Computed values

PET-OMat-S (machine-learned potential) predicts that the (010) surface of HfSnO4 in Cmmm (3.4 Å film) has a surface energy of 1.88 J/m2.